Computed values

## Ti2SnMoS8 [C2/m]
DFT (PBEsol) results
formation energy: -0.89 eV atom⁻¹

## Y2LuScO6 [P-6m2]
DFT (PBEsol) results
formation energy: -3.61 eV atom⁻¹

## Pb3S2Se [Immm]
DFT (PBE) results
remark: doubtful: it includes the strain energy of another functional's geometry
formation energy: -0.54 eV atom⁻¹

## RuCoAg2 [Fm-3m]
DFT (PBEsol) results
remark: doubtful: it includes the strain energy of another functional's geometry
formation energy: 0.77 eV atom⁻¹

## Ta3SbN4O4 [Cm]
rSCAN results
formation energy: -1.74 eV atom⁻¹

## YAlN2 [R-3m]
DFT (PBEsol) results
formation energy: -1.62 eV atom⁻¹

## Cd4SSe3 [Cm]
PBE+D3 results
remark: doubtful: it includes the strain energy of another functional's geometry
formation energy: -0.63 eV atom⁻¹

## NbP [P-6m2]
DFT (PBEsol) results
formation energy: -1.09 eV atom⁻¹

## ZrAg5 [F-43m]
DFT (PBEsol) results
formation energy: 0.06 eV atom⁻¹

## MgZn4O8 [F-43m]
DFT (PBE) results
formation energy: -0.74 eV atom⁻¹

## Sr4Bi2PN [Amm2]
DFT (PBEsol) results
remark: doubtful: it includes the strain energy of another functional's geometry
formation energy: -0.72 eV atom⁻¹

## ScAlN2 [P3m1]
DFT (r2SCAN) results
formation energy: -1.68 eV atom⁻¹

## GaNbCGe [R3m]
SevenNet-l3i5 (machine-learned potential) results
formation energy: 0.15 eV atom⁻¹

## Pb3CdTe4 [Imma]
PET-OMat-S (machine-learned potential) results
formation energy: -0.37 eV atom⁻¹

## PbTiNAs [P3m1]
DFT (r2SCAN) results
remark: doubtful: it includes the strain energy of another functional's geometry
formation energy: -0.53 eV atom⁻¹

## Ba2Ge2O5S [Pmm2]
DFT (PBE) results
formation energy: -1.74 eV atom⁻¹

## NaAlSiO4 [P6_3]
SevenNet-l3i5 (machine-learned potential) results
formation energy: -2.72 eV atom⁻¹
experiment: NaAlSiO4 (phase not stated): formation enthalpy -2092.8 kJ/mol (298 K)

## Hf5TiN6 [P-3m1]
DFT (LDA) results
remark: doubtful: it includes the strain energy of another functional's geometry
formation energy: -2.09 eV atom⁻¹

## BiTaSe4 [P-6m2]
rev-vdW-DF2 results
remark: doubtful: it includes the strain energy of another functional's geometry
formation energy: -0.33 eV atom⁻¹

## PtPdSi2 [Pm]
PET-OMat-S (machine-learned potential) results
formation energy: -0.60 eV atom⁻¹

## V4N [Pm-3m]
revTPSS results
remark: doubtful: it includes the strain energy of another functional's geometry
formation energy: -0.47 eV atom⁻¹

## W2CoNiSi2 [R-3m]
SevenNet-l3i5 (machine-learned potential) results
formation energy: 0.05 eV atom⁻¹

## CoPtNi2Si4 [Pm]
DFT (PBEsol) results
remark: doubtful: it includes the strain energy of another functional's geometry
formation energy: -0.62 eV atom⁻¹

## Gd5Cd2Sb6 [Pbam]
PBE+U results
formation energy: -0.80 eV atom⁻¹

## rutile (TiO2)
DFT (r2SCAN) results
formation energy: -3.36 eV atom⁻¹
experiment: formation enthalpy -945 kJ/mol (rutile, 298.15 K)

## Mn3Co2Ni [P-3m1]
vdW-DF-cx results
remark: doubtful: it includes the strain energy of another functional's geometry
formation energy: 0.05 eV atom⁻¹

## AuSbW2O8 [P2]
RPBE results
remark: doubtful: it includes the strain energy of another functional's geometry
formation energy: -1.39 eV atom⁻¹

## MnZnSe2 [P-3m1]
DFT (PBE) results
formation energy: -0.39 eV atom⁻¹

## CdInAlO4 [R3m]
revPBE+D3 results
remark: doubtful: it includes the strain energy of another functional's geometry
formation energy: -1.86 eV atom⁻¹

## Ni3Zn2Ga [P4/mmm]
MACE-MPA-0 (machine-learned potential) results
formation energy: -0.30 eV atom⁻¹

## Co3Ni3Sb2 [P4mm]
DFT (PBEsol) results
remark: doubtful
formation energy: -0.04 eV atom⁻¹

## Be3InPAs2 [P-6m2]
DFT (PBE) results
formation energy: -0.03 eV atom⁻¹